Li2BeOF2 (space group R3m, rhombohedral) by PBE0 → calculated band gap 10.4 eV
MgFeSn4 (space group I422) by GGA-PBEsol → volume 21 Å³/atom
NiS4 (space group P2/m, monoclinic), double counting: fixed, kelvin: 600 by PBEsol+DMFT at 600 K with a fixed double counting, paramagnetic → paramagnet's gap by DMFT 0.0 eV, mass enhancement by DMFT 1.3, electronic heat capacity coefficient γ by DMFT, per formula unit 8.8 mJ/(mol K²), paramagnet's largest lasting local moment along one axis by DMFT 0.2 μB, largest instantaneous local moment along one axis by DMFT 1.11 μB
LiOs2B (space group P63/mmc) by r²SCAN → volume 12 Å³/atom